First-principles data

* AlTaN2O (space group Cc), Ti substitutional on Ta, 1 in 6: PBE net magnetic moment of the simulation cell (spin only) 1 Bohr magnetons, maximum local spin moment 0.445 Bohr magnetons
* SnSi5C6 (space group P3m1), P substitutional on C (site 2 of 6), 1 in 24: PBE (remark: doubtful) net magnetic moment of the simulation cell (spin only) 0.250 Bohr magnetons, maximum local spin moment 0.029 Bohr magnetons
* ordered W0.5Mo0.5Se2 (space group P-6m2), Ta substitutional on W, 1 in 4: LDA (remark: doubtful) net magnetic moment of the simulation cell (spin only) 0.000 Bohr magnetons, maximum local spin moment 0.000 Bohr magnetons
* 15R-SiC, neutral native C interstitial, 40-atom cell: PBE (remark: doubtful: the moment doesn't fit the electron count, so bands are partly filled on this k-mesh) net magnetic moment of the simulation cell (spin only) 0.998 Bohr magnetons, maximum local spin moment 0.522 Bohr magnetons
* Ge3SiO8 (space group Pmmm), Ga substituting for Ge (site 1 of 3), 1 in 9: r2SCAN (remark: doubtful) net magnetic moment of the simulation cell (spin only) 0.223 Bohr magnetons, maximum local spin moment 0.013 Bohr magnetons
* Mg2ZnO3 (space group Immm), As substitutional on O (site 1 of 2), 6.67% As: WC net magnetic moment of the simulation cell (spin only) 1 Bohr magnetons, maximum local spin moment 0.501 Bohr magnetons
* kochkarite (PbBi4Te7), neutral Bi antisite on the Te site (site 3 of 4), 36-atom cell: PBE+D3(BJ) (remark: doubtful) net magnetic moment of the simulation cell (spin only) 0.011 Bohr magnetons, maximum local spin moment 0.001 Bohr magnetons
* GeSb2SeTe3, neutral Se antisite on the Sb site (site 1 of 2) in a sheet, 28-atom cell: PBE (remark: doubtful: the moment doesn't fit the electron count, so bands are partly filled on this k-mesh) net magnetic moment of the simulation cell (spin only) 0.555 Bohr magnetons, maximum local spin moment 0.051 Bohr magnetons
* θ-Al2O3, neutral interstitial F atom, 30-atom cell: revPBE net magnetic moment of the simulation cell (spin only) 1 Bohr magnetons, maximum local spin moment 0.229 Bohr magnetons
* C, substitutional P dopant in a sheet, 1 in 32: PW91 net magnetic moment of the simulation cell (spin only) 0.997 Bohr magnetons, maximum local spin moment 0.172 Bohr magnetons
* MgCd2Se3 (space group P21), Cu substituting for Mg, 1 in 4: HSE06 (remark: doubtful) net magnetic moment of the simulation cell (spin only) 0.500 Bohr magnetons, maximum local spin moment 0.107 Bohr magnetons
* SrIn2As2 (space group P6_3/mmc), Pb substitutional on As, 1 in 12: PBEsol (remark: doubtful) net magnetic moment of the simulation cell (spin only) 0.333 Bohr magnetons, maximum local spin moment 0.040 Bohr magnetons